{"compound": "ZrSiO4", "space_group": "Cmmm", "method": "DFT-PBEsol", "compression modulus [GPa]": 248, "measured": "ZrSiO4 (zircon, I41/amd): bulk modulus = 227.98 GPa (single crystal, 298 K, adiabatic, Hill average from single-crystal elastic constants, ultrasonic pulse)"}
{"compound": "half-Heusler HfPtGe", "space_group": "F-43m", "method": "DFT-PBEsol", "compression modulus [GPa]": 165}
{"compound": "sc As", "method": "DFT-PBE", "compression modulus [GPa]": 79, "measured": "As (R-3m): bulk modulus = 63.1 GPa (298 K)"}
{"compound": "Sn3SSeTe", "space_group": "P3m1", "method": "DFT-PBEsol", "compression modulus [GPa]": 54}